Compound; Space group; Case; Theory; Remark; Result
rutile SnO2; P42/mnm; V on Sn's site, charge +1, no free-carrier scattering, 1e20 defects/cm³; r2SCAN + T-matrix and Boltzmann transport; "this method missed its lab check on dopants that give free carriers; the defect's scattering is probably a little low; the change in the bonds probably reaches beyond the atoms calculated"; "mean phonon relaxation rate due to defect scattering at 1.5 THz 0.78 ns⁻¹; mean phonon relaxation rate due to defect scattering at 2 THz 20 ns⁻¹; mean phonon relaxation rate due to defect scattering at 3 THz 33 ns⁻¹; mean phonon relaxation rate due to defect scattering at 4 THz 52 ns⁻¹; mean phonon relaxation rate due to defect scattering at 6 THz 61 ns⁻¹; mean phonon relaxation rate due to defect scattering at 8 THz 120 ns⁻¹"
indium monophosphide; -; Bi incorporated on the P sublattice, neutral, 1e20 defects/cm³; HSE06 (partly with r2SCAN force constants) + T-matrix and Boltzmann transport; the same calculation in r2SCAN missed its lab check; "mean phonon relaxation rate due to defect scattering at 0.5 THz 0.15 ns⁻¹; mean phonon relaxation rate due to defect scattering at 1 THz 9.8 ns⁻¹; mean phonon relaxation rate due to defect scattering at 1.5 THz 90 ns⁻¹; mean phonon relaxation rate due to defect scattering at 2 THz 46 ns⁻¹; mean phonon relaxation rate due to defect scattering at 3 THz 41 ns⁻¹"
IGZO; R3m, no. 160; Sc incorporated on the Ga sublattice, ordered model, neutral, 1e20 defects/cm³; r2SCAN + T-matrix and Boltzmann transport; "this method missed its lab check; the real, disordered material conducts heat much less well"; "mean phonon relaxation rate due to defect scattering at 0.5 THz 0.0020 ns⁻¹; mean phonon relaxation rate due to defect scattering at 1 THz 0.031 ns⁻¹; mean phonon relaxation rate due to defect scattering at 1.5 THz 0.16 ns⁻¹; mean phonon relaxation rate due to defect scattering at 2 THz 0.59 ns⁻¹; mean phonon relaxation rate due to defect scattering at 3 THz 10 ns⁻¹; mean phonon relaxation rate due to defect scattering at 4 THz 5.4 ns⁻¹"
3C-carborundum; F-43m, no. 216; Zr incorporated on the C sublattice, charge +2, Zr relaxed off the site, like an interstitial beside a vacancy, no free-carrier scattering, 1e20 defects/cm³; HSE06 (partly with r2SCAN force constants) + T-matrix and Boltzmann transport; "the same calculation in r2SCAN missed its lab check on dopants that give free carriers; the defect's scattering is probably a little low; from a small supercell, whose images affect the defect strongly"; "mean phonon relaxation rate due to defect scattering at 2 THz 1.3 ns⁻¹; mean phonon relaxation rate due to defect scattering at 3 THz 9.7 ns⁻¹; mean phonon relaxation rate due to defect scattering at 4 THz 66 ns⁻¹; mean phonon relaxation rate due to defect scattering at 6 THz 440 ns⁻¹; mean phonon relaxation rate due to defect scattering at 8 THz 240 ns⁻¹; mean phonon relaxation rate due to defect scattering at 12 THz 210 ns⁻¹"
elemental silicon; -; Te substitutional, charge +1, 1 unpaired electron, no free-carrier scattering, 1e20 defects/cm³; PBEsol (partly with r2SCAN force constants) + T-matrix and Boltzmann transport; "the same calculation in r2SCAN missed its lab check on dopants that give free carriers; leaves out scattering by the defect's spin or reorientation; from a small supercell, whose images affect the defect strongly; sensitive to a small gap between the defect's levels"; "mean phonon relaxation rate due to defect scattering at 1 THz 0.80 ns⁻¹; mean phonon relaxation rate due to defect scattering at 1.5 THz 8.2 ns⁻¹; mean phonon relaxation rate due to defect scattering at 2 THz 220 ns⁻¹; mean phonon relaxation rate due to defect scattering at 3 THz 81 ns⁻¹; mean phonon relaxation rate due to defect scattering at 4 THz 83 ns⁻¹; mean phonon relaxation rate due to defect scattering at 6 THz 93 ns⁻¹"
α-aluminum(III) oxide; -; N incorporated on the O sublattice, charge -1, no free-carrier scattering, 1e20 defects/cm³; HSE06 (partly with r2SCAN force constants) + T-matrix and Boltzmann transport; "the same calculation in r2SCAN missed its lab check on dopants that give free carriers; the defect's scattering is probably a little low"; "mean phonon relaxation rate due to defect scattering at 2 THz 0.025 ns⁻¹; mean phonon relaxation rate due to defect scattering at 3 THz 0.14 ns⁻¹; mean phonon relaxation rate due to defect scattering at 4 THz 0.55 ns⁻¹; mean phonon relaxation rate due to defect scattering at 6 THz 6.2 ns⁻¹; mean phonon relaxation rate due to defect scattering at 8 THz 28 ns⁻¹; mean phonon relaxation rate due to defect scattering at 12 THz 73 ns⁻¹"
carbon; Fd-3m, no. 227; S substitutional, charge +2, no free-carrier scattering, 1e20 defects/cm³; HSE06 (partly with r2SCAN force constants) + T-matrix and Boltzmann transport; "the same calculation in r2SCAN missed its lab check on dopants that give free carriers; from a small supercell, whose images affect the defect strongly"; "mean phonon relaxation rate due to defect scattering at 4 THz 0.14 ns⁻¹; mean phonon relaxation rate due to defect scattering at 6 THz 0.81 ns⁻¹; mean phonon relaxation rate due to defect scattering at 8 THz 3.2 ns⁻¹; mean phonon relaxation rate due to defect scattering at 12 THz 53 ns⁻¹; mean phonon relaxation rate due to defect scattering at 16 THz 150 ns⁻¹; mean phonon relaxation rate due to defect scattering at 24 THz 74 ns⁻¹"
β-Ga2O3; C2/m; Ni on Ga's site, octahedral Ga site, charge -1, 2 unpaired electrons, no free-carrier scattering, 1e20 defects/cm³; HSE06 (partly with r2SCAN force constants) + T-matrix and Boltzmann transport; "the same calculation in r2SCAN missed its lab check on dopants that give free carriers; the defect's scattering is probably a little low; leaves out scattering by the defect's spin or reorientation; the longest shear waves are probably too slow"; mean phonon relaxation rate due to defect scattering at 1 THz 0.041 ns⁻¹
wurtzite AlN; P63mc; Mn on Al's site, charge +2, 2 unpaired electrons, no free-carrier scattering, 1e20 defects/cm³; r2SCAN + T-matrix and Boltzmann transport; "this method missed its lab check on dopants that give free carriers; the defect's scattering is probably a little low; leaves out scattering by the defect's spin or reorientation"; "mean phonon relaxation rate due to defect scattering at 2 THz 0.28 ns⁻¹; mean phonon relaxation rate due to defect scattering at 3 THz 1.6 ns⁻¹; mean phonon relaxation rate due to defect scattering at 4 THz 6.6 ns⁻¹; mean phonon relaxation rate due to defect scattering at 6 THz 84 ns⁻¹; mean phonon relaxation rate due to defect scattering at 8 THz 94 ns⁻¹; mean phonon relaxation rate due to defect scattering at 12 THz 130 ns⁻¹"
gallium mononitride; -; Al interstitial, charge +3, no free-carrier scattering, 1e20 defects/cm³; PBEsol (partly with r2SCAN force constants) + T-matrix and Boltzmann transport; "the same calculation in r2SCAN missed its lab check on dopants that give free carriers; the defect's scattering is probably a little low"; "mean phonon relaxation rate due to defect scattering at 1 THz 0.33 ns⁻¹; mean phonon relaxation rate due to defect scattering at 1.5 THz 2.1 ns⁻¹; mean phonon relaxation rate due to defect scattering at 2 THz 10 ns⁻¹; mean phonon relaxation rate due to defect scattering at 3 THz 160 ns⁻¹; mean phonon relaxation rate due to defect scattering at 4 THz 130 ns⁻¹; mean phonon relaxation rate due to defect scattering at 6 THz 140 ns⁻¹"
BN; F-43m; Sb on B's site, charge +2, no free-carrier scattering, 1e20 defects/cm³; r2SCAN + T-matrix and Boltzmann transport; "this method missed its lab check on dopants that give free carriers; the defect's scattering is probably a little low"; "mean phonon relaxation rate due to defect scattering at 3 THz 3.8 ns⁻¹; mean phonon relaxation rate due to defect scattering at 4 THz 27 ns⁻¹; mean phonon relaxation rate due to defect scattering at 6 THz 910 ns⁻¹; mean phonon relaxation rate due to defect scattering at 8 THz 110 ns⁻¹; mean phonon relaxation rate due to defect scattering at 12 THz 75 ns⁻¹; mean phonon relaxation rate due to defect scattering at 16 THz 110 ns⁻¹"
aluminium arsenide; -; Hf incorporated on the Al sublattice, charge +1, no free-carrier scattering, 1e20 defects/cm³; r2SCAN + T-matrix and Boltzmann transport; "this method missed its lab check on dopants that give free carriers; the defect's scattering is probably a little low"; "mean phonon relaxation rate due to defect scattering at 0.5 THz 0.10 ns⁻¹; mean phonon relaxation rate due to defect scattering at 1 THz 2.6 ns⁻¹; mean phonon relaxation rate due to defect scattering at 1.5 THz 54 ns⁻¹; mean phonon relaxation rate due to defect scattering at 2 THz 200 ns⁻¹; mean phonon relaxation rate due to defect scattering at 3 THz 74 ns⁻¹; mean phonon relaxation rate due to defect scattering at 4 THz 62 ns⁻¹"
aluminium antimonide; -; N incorporated on the Sb sublattice, neutral, 1e20 defects/cm³; r2SCAN + T-matrix and Boltzmann transport; this method missed its lab check; "mean phonon relaxation rate due to defect scattering at 0.5 THz 0.063 ns⁻¹; mean phonon relaxation rate due to defect scattering at 1 THz 1.3 ns⁻¹; mean phonon relaxation rate due to defect scattering at 1.5 THz 12 ns⁻¹; mean phonon relaxation rate due to defect scattering at 2 THz 50 ns⁻¹; mean phonon relaxation rate due to defect scattering at 3 THz 140 ns⁻¹"
bixbyite diindium trioxide; -; F incorporated on the O sublattice, charge +1, no free-carrier scattering, 1e20 defects/cm³; PBEsol (partly with r2SCAN force constants) + T-matrix and Boltzmann transport; "the same calculation in r2SCAN missed its lab check on dopants that give free carriers; the defect's scattering is probably a little low; the change in the bonds probably reaches beyond the atoms calculated"; "mean phonon relaxation rate due to defect scattering at 0.5 THz 0.0042 ns⁻¹; mean phonon relaxation rate due to defect scattering at 1 THz 0.078 ns⁻¹; mean phonon relaxation rate due to defect scattering at 1.5 THz 0.47 ns⁻¹; mean phonon relaxation rate due to defect scattering at 2 THz 1.9 ns⁻¹; mean phonon relaxation rate due to defect scattering at 3 THz 13 ns⁻¹; mean phonon relaxation rate due to defect scattering at 4 THz 17 ns⁻¹"
indium monoarsenide; -; H incorporated on the As sublattice, charge +2, H relaxed off the site, like an interstitial beside a vacancy, no free-carrier scattering, 1e20 defects/cm³; PBEsol (partly with r2SCAN force constants) + T-matrix and Boltzmann transport; "the same calculation in r2SCAN missed its lab check on dopants that give free carriers; the defect's scattering is probably a little low; the host's gap nearly or wholly closes in this functional"; "mean phonon relaxation rate due to defect scattering at 0.5 THz 1.3 ns⁻¹; mean phonon relaxation rate due to defect scattering at 1 THz 68 ns⁻¹; mean phonon relaxation rate due to defect scattering at 1.5 THz 81 ns⁻¹; mean phonon relaxation rate due to defect scattering at 2 THz 74 ns⁻¹"
beta-trisilicon tetranitride; -; Sn incorporated on the Si sublattice, charge -2, Sn relaxed off the site, like an interstitial beside a vacancy, no free-carrier scattering, 1e20 defects/cm³; HSE06 (partly with r2SCAN force constants) + T-matrix and Boltzmann transport; "the same calculation in r2SCAN missed its lab check on dopants that give free carriers; the defect's scattering is probably a little low; this method makes the pure crystal's conductivity far too high"; "mean phonon relaxation rate due to defect scattering at 2 THz 4.0 ns⁻¹; mean phonon relaxation rate due to defect scattering at 3 THz 230 ns⁻¹; mean phonon relaxation rate due to defect scattering at 4 THz 81 ns⁻¹; mean phonon relaxation rate due to defect scattering at 6 THz 140 ns⁻¹; mean phonon relaxation rate due to defect scattering at 8 THz 200 ns⁻¹; mean phonon relaxation rate due to defect scattering at 12 THz 160 ns⁻¹"